Calculated properties

crystal; symmetry; case; functional; remark; result
scheelite-type YVO4; #88; substitutional silicon impurity at the vanadium site; r2SCAN with HSE06 band edges; further charges may be stable; "zero phonon line (electron capture at charge 0) 3.12 eV; relaxation energy (electron capture at charge 0) 1.05 eV; mean phonon energy (electron capture at charge 0) 62 meV; lower bound on the Huang Rhys factor (electron capture at charge 0) 17.1; classical barrier to nonradiative capture (electron capture at charge 0) 1.02 eV; emission peak if radiative (electron capture at charge 0) 2.07 eV"
ordered Ba0.5Sr0.5CuSeF; #99; substitutional vanadium impurity at the copper site; r2SCAN with HSE06 band edges; -; "zero phonon line (hole capture at charge 0) 1.57 eV; relaxation energy (hole capture at charge 0) 0.41 eV; mean phonon energy (hole capture at charge 0) 18 meV; lower bound on the Huang Rhys factor (hole capture at charge 0) 22.6; classical barrier to nonradiative capture (hole capture at charge 0) 0.83 eV; emission peak if radiative (hole capture at charge 0) 1.16 eV"